Calculated properties

| formula | symmetry | system | functional | remark | specific surface energy [J/m²] |
|---|---|---|---|---|---|
| Au2 Ga2 Sb1 | P6$_3$/mmc | (0001) facet, 19.2 Å thick | PBEsol+D3(BJ) | doubtful: it includes the strain energy of another functional's geometry | 1.15 |
| Ir5 Ti6 W1 | Cmmm | (010) facet, 12.9 Å thick | PET-OMat-S (machine-learned potential) | - | 1.84 |
| Ba1 Ge1 Ir1 | P4/nmm | (100) facet, 8.4 Å thick | r2SCAN+SOC | doubtful: it includes the strain energy of another functional's geometry | 0.78 |
| O2 Pd1 Rb2 | Immm | (010) facet, 6.1 Å thick | PBEsol | - | 0.50 |
| LaZn4 | Cmcm | (110) surface, 5.3 Å film | PBEsol | - | 1.05 |
| Pb2 S2 Se1 Sn1 | P-3m1 | (11-20) facet, 8.4 Å thick | PBEsol | - | 0.31 |
| Au1 Ba2 N2 | C2/c | (010) facet, 8.5 Å thick | HSE06 | doubtful: it includes the strain energy of another functional's geometry | 0.39 |
| K5 P2 Rb1 | P3m1 | (11-20) facet, 8.5 Å thick | HISS | doubtful: it includes the strain energy of another functional's geometry | 0.26 |
| As1 In6 Sb5 | Amm2 | (010) facet, 8.9 Å thick | r²SCAN | doubtful: it includes the strain energy of another functional's geometry | 0.39 |
| Mn1 Ti1 V1 W1 | F-43m | (110) facet, 10.6 Å thick | MACE-MPA-0 (machine-learned potential) | - | 2.33 |
| Au5 Ti3 | P4/mmm | (110) facet, 12.0 Å thick | AM05 | doubtful: it includes the strain energy of another functional's geometry | 1.74 |
| Ca1 Sn1 Zn1 | Pnma | (001) facet, 15.9 Å thick | r2SCAN+SOC | doubtful: it includes the strain energy of another functional's geometry | 0.90 |
| Ni3 Sb1 | Pm-3m | (111) facet, 8.5 Å thick | LDA | doubtful: it includes the strain energy of another functional's geometry | 1.52 |
| Au2Cu | I4/mmm | (001) surface, 11.4 Å film | PBEsol | - | 0.99 |
| Ni2 W1 | P6/mmm | (10-10) facet, 3.5 Å thick | LDA | doubtful: it includes the strain energy of another functional's geometry | 3.41 |
| Co1 Ge3 La1 | I4mm | (100) facet, 4.3 Å thick | r²SCAN | - | 1.13 |
| AgF | P63/mmc | (10-10) surface, 13.2 Å film | PET-MAD-S 1.6 (machine-learned potential) | - | 0.43 |
| Mn4 P2 Sc1 | P4$_2$/mnm | (100) facet, 13.5 Å thick | r2SCAN+rVV10 | doubtful: it includes the strain energy of another functional's geometry | 2.85 |
| half-Heusler CaAuBi | - | (110) facet, 14.5 Å thick | r2SCAN+SOC | - | 0.70 |
| Ba3 Cu2 O5 | Immm | (010) facet, 8.1 Å thick | r²SCAN | - | 0.73 |
| Au4 La1 Mg2 Zn1 | R-3m | (11-20) facet, 6.8 Å thick | PET-OMAD-S (machine-learned potential) | - | 0.88 |
| Ba4 Ca3 Sr2 | C2/m | (010) facet, 7.0 Å thick | PBEsol | - | 0.42 |
| Pb3SeTe2 | Immm | (001) surface, 13.4 Å film | LAK | - | 0.23 |
| Ag1 Cu5 | Cmmm | (010) facet, 10.9 Å thick | HISS | doubtful: it includes the strain energy of another functional's geometry | 1.41 |